Calculated properties

YRh2PdGa4 (R-3m) by rev-vdW-DF2 -> electronic DOS in a window of about ±0.4 eV centered on the Fermi energy 0.429 states/eV per atom
La2OSe2(100) surface (Cmc2_1), film thickness 6.2 Å by HSE06 -> computed band gap E_g 2.52 eV
PdCrO4 (I4_1md), chromium-site molybdenum, on 1 of 4 sublattice sites by PBEsol -> substitution energy -0.60 eV
Ti2WCu4Al(010) surface (P2_1/m), film thickness 6.7 Å by AM05 -> electronic DOS in a window of about ±0.2 eV centered on the Fermi energy 0.725 states/eV per atom
wurtzite-derived Mg2SbN3 (Cmc21), (110) surface, 10.2 Å film by HSE06 -> mean nearest-neighbour (NN) spacing 1.973 Å, extent of the slab's atomic coordinates along the surface normal 8.555 Å, minimum atomic pair distance r_min 1.901 Å
MgTiZn6 (P4/mmm), magnesium-site cadmium, on 1 of 4 sublattice sites by r2SCAN -> electronic DOS in a window of about ±0.4 eV centered on the Fermi energy 0.489 states/eV per atom
HfPtSe3Te (P1) by r2SCAN (remark: doubtful: the average over energy may be far from the value at the Fermi level itself, and can even change the other way) -> electronic DOS in a window of about ±0.4 eV centered on the Fermi energy 0.214 states/eV per atom
La2Cu2Ga (P4/mbm) by N12 -> average volume per atom 22.4 Å³ per atom
NbCrTe5(010) surface (P2_1/m), film thickness 7.6 Å by PBEsol -> mean nearest-neighbour (NN) spacing 2.670 Å, extent of the slab's atomic coordinates along the surface normal 7.057 Å, minimum atomic pair distance r_min 2.556 Å
BaSr2ReO6 (I4/m) by r2SCAN -> electronic DOS in a window of about ±0.4 eV centered on the Fermi energy 0.268 states/eV per atom, spin polarization around the Fermi energy 91.76 %, largest local spin magnetic moment μ_spin 0.543 μB
Sn5Ge5Si6 (P3m1), Sb substituting for Ge (site 5 of 5), 1 in 15 by r2SCAN (remark: doubtful) -> total magnetization of the cell 0.436 μB, largest local spin magnetic moment μ_spin 0.029 μB
Y2Rh5P2 (P4/mmm), neutral vacant phosphorus site, 36-atom cell, chemical potentials of the pure elements by PET-OMAD-S (machine-learned potential) -> formation energy 3.55 eV
Co5Cu2 (P3m1) by HSE06 -> electronic DOS in a window of about ±0.4 eV centered on the Fermi energy 0.336 states/eV per atom, spin polarization around the Fermi energy -37.73 %, largest local spin magnetic moment μ_spin 2.091 μB
Ta5Te2 (I4/mmm) by r2SCAN+D3(BJ)-ATM -> heat of formation -0.22 eV atom⁻¹
MgSc2SnN4 (Pmm2) by r2SCAN -> cell length a 3.640 Å, b lattice parameter 4.523 Å, lattice parameter c 6.456 Å
Mg2TiGeN4 (Pmn2_1) by HSE06 -> heat of formation -1.01 eV atom⁻¹